Computed values

- reactant adduct in the vapor-phase protolysis step Nb(OH)Cl4 + H2O → Nb(OH)2Cl3 + HCl, calculated as a singlet: r²SCAN-D4//ωB97X-D3(BJ) (remark: not checked against measurements) relative enthalpy at 298 K (vs. separated reactants) -65.8 kJ/mol
- oxidative attack of aqueous ClO⁻ on the Si–H bond of Si(OH)3-H, 1 M etchant, +3 explicit H2O, multi-step oxidation: r²SCAN-D4/SMD//B3LYP-D4 (remark: this method missed its lab check; only the oxidant's O transfer was searched, and its Cl transfer may be much faster) ΔG‡(25 °C, largest rise from reactants or any earlier minimum) 30.8 kJ/mol, common logarithm of the transition-state theory (TST) rate per bond per second in 1 molar etchant at 25 °C 7.4
- breakdown of Mo(C6H6)2* into Mo(C6H6)* and C6H6* on an Mo(110) surface carrying a preadsorbed O layer of 11.4 atoms per nm², supercell area of 1.75 nm²: RPBE//rev-vdW-DF2 (remark: the layer rearranges into a higher form than its reference, and a lower one may exist; the layer has a lower arrangement that the search missed; the path may rise further; only an estimate, as no saddle converged; the top lies below the separated reactants or products) Ea,rev (from separately adsorbed products) -0.36 eV
- surface reaction Hf(NH3)Br2_ads → Hf(NH3)Br_ads + Br_ads on HfN(100), Hf/N termination: harmonic transition-state theory on r²SCAN+rVV10//rev-vdW-DF2 (remark: the same calculation in rev-vdW-DF2 missed its lab check on barriers) log10 k_fwd (s⁻¹) at 200 °C 5.1, log10 k_fwd (s⁻¹) at 300 °C 6.4, log10 k_fwd (s⁻¹) at 400 °C 7.3
- sinoite (Si2N2O), N_{O}-B_{Si}, charge 0, spin 1, about C1 symmetry, nucleus: N with 1 B at 1.59 Å and 1 Si at 1.80 Å, part of the defect and with the most spin: DD-PBE0 on HSE06 geometries ¹⁴N Fermi contact hyperfine constant 26.8 MHz, axial part b of the ¹⁴N hyperfine interaction (A∥ = a_iso + 2b) -20.8 MHz, CQ(¹⁴N) -3.79 MHz, Voronoi atomic spin population ρ 1.652 electrons
- B2H6 adsorption complex on an isolated two-dimensional WSe2 single layer, not dissociated, surface concentration 0.66E14 cm-2: r²SCAN+rVV10 nearest nonbonded approach of adsorbate H to surface Se 3.04 Å, largest change in d(B–H) from the free to the adsorbed molecule 0.003 Å
- (111)-oriented germanium in which every top surface atom carries one H atom, etch step (*Ge)Ge(OH)3 + HF(g) → *GeH + GeF(OH)3(g) (HF breaking the last Ge-Ge back bond), cell area 1.25 nm²: RPBE//r²SCAN+rVV10 (remark: r2SCAN+rVV10 missed its lab check on barriers) activation energy Ea with respect to the adsorbed reactant state 2.00 eV, transition-state energy relative to the separated reactants 1.67 eV, transition-state energy relative to the adsorbed products 1.65 eV
- layered hexagonal Al0.67Sc0.33N (layers constrained to be planar) co-doped with 8.33% Ti on the cation sublattice and 8.33% C on the anion sublattice, zero external stress, random alloy modelled by one Al28Sc16Ti4C4N44 SQS: r²SCAN (remark: not checked against measurements) cell length a 3.457 Å, c-axis lattice parameter 4.322 Å
- reaction Ir(EtCp)(CO)2* → Ir(cyclo[C(CHCH3)CHCHCHCH])(CO)2* + H* on Ir(111) precovered with 5.6 NH per nm², supercell area of 1.61 nm²: optB88-vdW//rev-vdW-DF2 (remark: the same calculation in rev-vdW-DF2 missed its lab check on clean surfaces' barriers; the layer rearranges into a higher form than its reference, and a lower one may exist; an adsorbate's ring lies on the surface, and has nearly left its metal; the layer has a lower arrangement that the search missed; the search may have missed a lower arrangement of the layer) activation energy from the adsorbed reactant 0.74 eV
- the reaction Rh(CH2CHCHCH2)(Cp)* → Rh(CH2CHCHCH2)* + (Cp)* on Rh(211) precovered with 7.9 O per nm², 1.78 nm² cell: RPBE//rev-vdW-DF2 (remark: the layer rearranges into a higher form than its reference, and a lower one may exist; the saddle is mainly another motion than the bond's breaking; the reactant is unbound in this method, so this means little) activation energy from the adsorbed reactant 0.38 eV
- cubic CaF2, Se_{F}: G0W0 from r²SCAN + r²SCAN relaxation energies (remark: an unsure finite-size correction; a charge may not be stable; the host's gap may be too narrow; not converged with the cell's size; not checked against measurements) triple donor level (3+/2+) above Ev 4.14 eV
- NbSi2 (P6222), Bi_{Si}: RPBE on r²SCAN geometries (remark: not checked against measurements) defect formation energy of dissolved Bi, chemical potentials fixed by bulk Bi and bulk Si 2.97 eV
- 3C-SiC (F-43m), interstitial Zr, in the lowest form on its migration path: HSE06 (remark: a rival form or path lies close; not checked against measurements) defect relaxation volume in charge state +2 at EF = E_VBM 18.8 Å3, V_rel (q = +2, EF = CBM) 17.9 Å3
- MoC (P-6m2), Sn diffusion by exchange with a vacancy, substitutional on the Mo site, paired with V_Mo: optB86b-vdW on r²SCAN geometries (remark: not checked against measurements; the host rearranges differently round the pair and the lone vacancy) Eb(solute–vacancy), with Eb > 0 for attraction 1.09 eV
- β-Si3N4(0001) with surface group densities of 6.0 nm⁻² for OH and 6.0 nm⁻² for NH, etch step (*N)SiF3 + HF(g) + H2O(g) → *NH + H2O(g) + SiF4(g) (HF breaking the last Si-N back bond, with H2O as the proton's relay; once the site has reacted with 2 HF), cell area 1.50 nm²: HSE06-D3(BJ)//r²SCAN+rVV10 with a CCSD(T) cluster correction (remark: r2SCAN+rVV10 missed its lab check on barriers; the adsorbed state has already changed a bond; the reference surface relaxed to a lower form; the surface is metastable, as it has a lower form) activation energy Ea with respect to the adsorbed reactant state 1.67 eV
- oxygen vacancy (V_O) in amorphous indium lanthanum oxide with In:La = 5:1, averaged over sites, EF = CBM, ½O2 reference: HSE06 (relaxed in HSE06) (remark: a learned potential made the glass; not checked against measurements; some of its traps are shallow in r2SCAN, and may ionise in a larger cell; at some sites another trap is over 1 eV lower) energy of formation for charge state 0 3.67 eV
- amorphous In-Ga-Zn-O (In:Ga:Zn = 1:2:1), O atom (bonded to 1 In, 2 Ga and 1 Zn; 3.49 Å from the defect) at interstitial H (charge -1; as H on metal; nearest metals Ga at 1.6 Å, Ga at 1.8 Å, Ga at 2.8 Å, In at 3.0 Å and Ga at 3.2 Å): HSE06 on r²SCAN geometries (remark: such values missed their lab check; a learned potential made the glass; usually not the lowest form at this charge) NQCC C_Q for ¹⁷O -2.35 MHz
- tetragonal SrTiO3 (I4/mcm), Mo_{Ti}, total magnetic moment 2 μB for q = 0 and 3 μB for q = -1: DD-r²SCAN (remark: depends on the cell's size; may include a distortion of the host itself; such barriers missed their lab check, and real ones can be far lower) ΔEb for electron capture, q = 0 (classical, from potential energy curves along the configuration coordinate) 0.00 eV, Marcus-theory energy barrier to electron capture, initial charge 0 0.00 eV, Marcus activation energy for hole capture by the defect in charge state -1 1.71 eV
- aqueous Si-O scission with HF2⁻ as the etching species (SiF3-OSiH3 cluster for SiO2), associative pathway, 3 additional explicit waters, etchant concentration 1 mol/L: ωB97M-V/SMD//B3LYP-D4 (remark: this method missed its lab check; the change with temperature is unreliable) ΔG‡(80 °C, largest rise from reactants or any earlier minimum) 25.7 kJ/mol, common logarithm of the transition-state theory (TST) rate per bond per second in 1 molar etchant at 80 °C 9.1
- single Rh adatom at an A step (with a square microfacet) of Zn(0001): RPBE (remark: the same calculation in r2SCAN+rVV10 missed its lab check on metal adatoms; the adatom is metastable, as it's lower once it enters or rearranges the surface; the adatom is partly embedded, or the surface buckles under it) adsorption energy at the step foot, relative to the free atom (negative = bound) -4.531 eV
- V_Si(H)_3 complex in the near-interface region of Si3N4 on Si(001), Si side of interface 1, d = 3.8 Å: r²SCAN (remark: one site in one model; the defect moves or rebonds away from this site; includes a wider rearrangement of the stack; its rebonding leaves an atom further out short of a bond; not checked against measurements) Eb relative to 3 free H atoms (positive if bound), at fixed charge q = -1 8.68 eV, energy gained on binding 3 isolated hydrogen atoms, Fermi level at mid-gap of Si 8.95 eV
- α-cristobalite SiO2(101) surface with 4.9 single silanol groups/nm², reaction O-H* + AlH3(NMe3) → O-AlH2(NMe3)* + H2 (first ligand exchange), cell area 1.63 nm²: r²SCAN+rVV10 vacuum-aligned highest occupied eigenvalue of the initial slab -8.31 eV, pre-reaction slab LUMO (vs. vacuum) -1.59 eV, top of the slab's occupied states referenced to vacuum after the step once any gaseous product has left -6.97 eV, post-reaction slab LUMO (vs. vacuum, any volatile product removed) -0.97 eV
- (111)-oriented CoAl surface (Pm-3m), step-cut slab, t = 16.3 Å, 2D cell 3.99 × 6.91 Å, Co atom nearest the vacuum: r²SCAN Bader charge -1.32 e, nearest Co–Al separation 2.262 Å
- [Cr(C2H8N2)2(H2O)2]3+ in water, octahedral, quartet, ligand bound by 4 amine N; ligand, in any protonation state: ethylenediamine: B3LYP-D4/C-PCM with 12 explicit outer waters average distance from chromium to the coordinated amino nitrogen 2.084 Å, mean Cr–O(H2O) bond length 2.006 Å, number of H-bonds donated to outer-shell waters 9, number of H-bonds accepted by the solute from the outer waters 1
- MgO (Fm-3m), Mn migration by the interstitial mechanism, path: the lowest for long-range travel, charge +2: GGA-PBEsol (remark: not checked against measurements) E_mig 0.72 eV
- monoclinic ZrO2(-111) hydroxylated to 4.5 bridged OH groups/nm², Zr atom (in C7H12NZr; bonded to H, N and 5 C, and to 2 O of the surface) of the adsorbed product of the step O-Zr(C5H5)(NMe2)2* → O-ZrH(C5H5)(NMe2)* + MeN=CH2 (earlier: ZrCp(NMe2)3 binds at O-H and loses NMe2 as HNMe2), adsorbed at an areal density of 0.75/nm²: r²SCAN ΔSCF on r²SCAN+rVV10 geometries (remark: not checked against measurements; the product may have lower forms; less sure for a transition metal in a compound) shift in Zr 3d5/2 binding energy from Zr bonded to 3 N and 5 C in gas-phase ZrCp(NMe2)3 -0.03 eV, initial-state part of the Zr 3d5/2 shift (relative to Zr bonded to 3 N and 5 C in gaseous ZrCp(NMe2)3) 0.85 eV, final-state (screening) part of the Zr 3d5/2 shift (relative to Zr bonded to 3 N and 5 C in gaseous ZrCp(NMe2)3) -0.88 eV
- monoanion [CeF3(OH)(H2O)2]⁻ in water solution, roughly octahedral, doublet: ωB97M-V/SMD//B3LYP-D4 with no outer waters minimum cerium–fluorine Wiberg bond index 0.65, highest cerium–fluorine Wiberg bond order 0.67, cerium–hydroxo Wiberg bond order (WBO) 0.45, WBI_min(Ce–OH2) 0.16, maximum Ce–OH₂ Wiberg bond index 0.17
- AlN (P63mc), cleavage on the (10-14) plane, wurtzite structure, cut between atomic planes 0.38 Å apart, with Al outermost on both sides: r²SCAN rigid decohesion energy at an opening of 1.4 Å 5.861 J m⁻², rigid decohesion energy at an opening of 1.9 Å 6.978 J m⁻², rigid decohesion energy at an opening of 2.6 Å 7.674 J m⁻², rigid decohesion energy at an opening of 3.6 Å 7.964 J m⁻²
- gaseous ZnEt, name: ethylzinc: binary-encounter-Bethe (BEB) theory on G0W0 levels//ωB97X-D3(BJ) (remark: not checked against measurements) total ionization cross section at an incident electron energy of 8 eV 0.162 Å², total ionization cross section at an incident electron energy of 10 eV 0.546 Å², total ionization cross section at an incident electron energy of 12 eV 1.09 Å², total ionization cross section at an incident electron energy of 15 eV 2.18 Å², total ionization cross section at an incident electron energy of 20 eV 4.23 Å², total ionization cross section at an incident electron energy of 30 eV 7.10 Å²
- FE Hf0.5Zr0.5O2(111) (Pca2_1) between (111)-oriented rhodium plates with no voltage across them, 6 cation planes thick, ordered alloy, fcc Rh strained to fit the film, abrupt single-domain model, polarization counted from cubic fluorite, with 1/2 O added for each outermost cation at its top interface: PBEsol with a finer k-mesh on r²SCAN+rVV10 geometries (remark: not checked against measurements) [E(P↑) − E(P↓)]/A -0.40 J m⁻²
- amorphous In-Ga-Zn oxide (In:Ga:Zn = 1:3:6), O atom (neighbours Ga at 1.94 Å (which has 4 O), Zn at 2.00 Å (5 O), Zn at 2.03 Å (4 O), In at 2.17 Å (5 O); 2.52 Å from the defect) at an O vacancy (charge +2; the missing O was bonded to 1 In, 1 Ga and 2 Zn; nearest metals Ga at 2.2 Å, Zn at 2.2 Å, Zn at 2.3 Å, In at 2.5 Å and Zn at 2.9 Å): r²SCAN (remark: not checked against measurements; a learned potential made the glass; without the cell's charged background, about 0.2 eV higher per unit of positive charge; with the core hole its sign may differ) O 1s binding energy shift in the initial-state approximation, relative to the O mean in the pristine film 0.94 eV, O 1s BE shift (initial state only, same atom, defective minus pristine) 0.74 eV
- HCl-mediated Ga–O bond scission in the Ga2O3 model cluster GaCl2(H2O)-OGa(OH)2(H2O) in water, with 3 extra waters treated explicitly, 1 mol L⁻¹ preassembled etchant, metal first coordinates the incoming group: ωB97M-V/SMD//B3LYP-D4 (remark: this method missed its lab check; the change with temperature is unreliable; the metal has fewer neighbors than in many solids, so may react far more easily than its film; the metal may hold too few waters; ωB97M-V's barriers on metals are below measured ones; forms with a further bridge, which can be much lower, were left out) ΔG‡(80 °C, largest rise from reactants or any earlier minimum) 35.6 kJ/mol, log10 of the Eyring rate constant per bond (s⁻¹) at 80 °C and 1 M preassociated etchant 7.6